Calculations on orthorhombic SrCdZn₂In (Imm2) with MACE-MPA-0 (machine-learned potential) yield a lowest optical phonon at the zone centre (negative if imaginary) of 52.85 cm⁻¹. Calculations on CaAl2TiO6 (R3) with AM05 yield a computed smallest direct gap of 3.174 eV. With DFT (r2SCAN), we obtain for rhombohedral Cd₃Mg₂SeTe₄ (R3m) a formation energy of -0.8 eV per atom. With optB86b-vdW, we obtain for orthorhombic palladium diantimonide (PdSb₂) (Pnnm) a density of states within about 0.2 eV of the Fermi level of 0.394 states/eV per atom. Calculations on hexagonal CsScS₂ (P6₃/mmc) (uniaxial [1-100] strain of -4.5%, laterally clamped) with hybrid DFT (HSE06) yield a lowest optical phonon at the zone centre (negative if imaginary) of 49.43 cm⁻¹. Calculations on MoPt2-type VNi₂ (+1% strain applied along the [001] axis) with PET-OMAD-S (machine-learned potential) yield a lowest optical phonon at the zone centre (negative if imaginary) of 189.2 cm⁻¹. Calculations on tetragonal Sc₃CdGa₂ (P4/mmm) with r2SCAN+D3(BJ) yield a volume of 19 Å³ per atom. With SevenNet-l3i5 (machine-learned potential), we obtain for trigonal Li₂AlF₆ (P-3m1) a shear modulus (Hill average) of 7.07 GPa, a Young's modulus (Hill average) of 19.48 GPa, an elastic constant C11 of 79.95 GPa, an elastic constant C12 of 43.04 GPa, an elastic constant C13 of 10.55 GPa and an elastic constant C33 of 20.10 GPa. Calculations on trigonal CaAu₂Te₂ (P-3m1) with rev-vdW-DF2 yield a shear modulus (Hill average) of 13.93 GPa, a Young's modulus (Hill average) of 37.22 GPa, an elastic constant C11 of 105.0 GPa, an elastic constant C12 of 62.07 GPa, an elastic constant C13 of 19.40 GPa and an elastic constant C33 of 27.80 GPa. With r2SCAN+rVV10, we obtain for monoclinic AlB₃N₄ (Pm) a shortest distance from N to its first shell of neighbours of 1.468 Å and a longest distance from N to its first shell of neighbours of 1.628 Å. Calculations on La2Au3Ag (Pmm2) with MACE-MPA-0 (machine-learned potential) (remark: without LO-TO splitting) yield a highest zone-center phonon of 151 cm⁻¹. With PET-OMat-S (machine-learned potential), we obtain for monoclinic ordered CdSe₀.₂₅Te₀.₇₅ (Pm) a lowest optical phonon at the zone centre (negative if imaginary) of 28.73 cm⁻¹. Calculations on trigonal CsKAsH (P3m1) (cell parameters taken from CsKPH) with hybrid DFT (HSE06) yield a lowest optical phonon at the zone centre (negative if imaginary) of 53.50 cm⁻¹. Calculations on tetragonal Nb₂RuNi (P4/mmm) with BEEF-vdW (remark: without LO-TO splitting) yield a highest zone-center phonon of 246 cm⁻¹. With DFT-PBEsol, we obtain for orthorhombic Pb₂CdS₃ (Immm) (remark: doubtful) a mean electronic relative permittivity of 14.45 and a long-wavelength refractive index (mean over directions) of 3.801. Calculations on hexagonal trinickel silicide (Ni₃Si) (P6₃/mmc) with AM05 yield a formation energy of -0.5 eV per atom. In the lab, Ni3Si (L12, Pm-3m) shows a formation enthalpy of -148.5 kJ/mol, or -0.3848 eV/atom. Calculations on Mg2PI (R3m) with DFT-PBEsol yield a formation energy of -0.8 eV per atom. Calculations on chalcopyrite magnesium silicon nitride (I-42d) with DFT-PBEsol yield a lowest optical phonon at the zone centre (negative if imaginary) of 289.9 cm⁻¹, a mean electronic relative permittivity of 4.522, a long-wavelength refractive index (mean over directions) of 2.127 and a birefringence (extraordinary less ordinary index) of 0.074. With OFR2, we obtain for tetragonal BaPt₂Zn₂ (I4/mmm) (remark: doubtful: it includes the strain energy of another functional's geometry) a formation energy of -0.7 eV per atom. With DFT-PBEsol, we obtain for ScZr3 (P-6m2) a bulk modulus of 87 GPa. Calculations on tetragonal MgSc₃Ir₂ (P4/mmm) with hybrid DFT (HSE06) yield a computed band gap of 0.0 eV. Calculations on tetragonal ordered Mg₀.₅Zn₀.₅O (P-4m2) (under biaxial strain of -2% in the (001) plane) with vdW-DF-C09 yield an energy relative to the unstrained cell of 3.025 meV/atom and a mean in-plane stress, positive in tension of -1.977 GPa. With rev-vdW-DF2, we obtain for trigonal TiTaCN (P31m) a density of states within about 0.4 eV of the Fermi level of 0.429 states/eV per atom. With PBEsol+SOC, we obtain for hexagonal Sc₃Co (P6₃/mmc) (cell parameters taken from Sc₃Sn) a magnetic moment of 0.0 μB per atom. Calculations on cubic MgHfF₆ (Fm-3m) with HSE06+BSE yield a binding energy of the lowest direct exciton of 3.632 eV, an energy of the lowest bright exciton of 7.061 eV and a refractive index at 589 nm with excitons of 1.474. With PET-OMat-S (machine-learned potential), we obtain for cubic Ti₃AlB (Pm-3m) a formation energy of -0.4 eV per atom. With PET-MAD-S 1.6 (machine-learned potential), we obtain for tetragonal HfZrGe₂O₈ (I-4m2) (under biaxial strain of +1.6% in the (100) plane) a mean lattice thermal conductivity at 300 K of 9.721 W/(m K), a lattice thermal conductivity across the c axis at 300 K of 9.241 W/(m K), a lattice thermal conductivity along the c axis at 300 K of 10.68 W/(m K) and a mean lattice thermal conductivity at 300 K with a single isotope of each element of 9.808 W/(m K). With DFT-PBEsol, we obtain for TiTaSi4 (F222) a density of states within about 0.2 eV of the Fermi level of 0.259 states/eV per atom, a Drude plasma energy (mean over directions) of 4.297 eV and a resistivity times mean free path, ρλ (mean over directions) of 19.65 10⁻¹⁶ Ω m². With PET-OMAD-S (machine-learned potential), we obtain for tetragonal CaIrRuSn₂ (I-4m2) a shear modulus (Hill average) of 29.24 GPa, a Young's modulus (Hill average) of 79.75 GPa, an elastic constant C11 of 134.4 GPa, an elastic constant C12 of 65.00 GPa, an elastic constant C13 of 84.79 GPa and an elastic constant C33 of 146.8 GPa. With PBEsol+SOC, we obtain for hexagonal SrCo₃Ga₂ (P6/mmm) a density of states within about 0.4 eV of the Fermi level of 1.225 states/eV per atom, a largest spin moment on one atom of 0.817 μB and a largest orbital moment on one atom, in size of 0.093 μB. Calculations on trigonal Be₆S₅O (P31m) ((0001)-plane biaxial strain: +1.6%, cell clamped out of plane) with DFT (r2SCAN) yield a static dielectric constant of 8. With SevenNet-l3i5 (machine-learned potential), we obtain for tetragonal BaAuGe₃ (I4mm) a bulk modulus of 58 GPa.